When a Br atom (bonded to B; accepting 2 H bonds from O; one of 3 alike) of intact adsorbed BBr3 on (0001)-oriented α-Al$_{2}$O$_{3}$ with its surface hydroxylated to 15.3 bridging OH per nm² (0.73 nm⁻² coverage) is calculated with r2SCAN+rVV10 (remark: a bond of the surface opens), the bond length Br-B is 2.06 Å, the shortest hydrogen-bond length from H to its acceptor (accepted from O) is 2.43 Å and the height above the adsorbate-free surface's top heavy atom is 2.8 Å.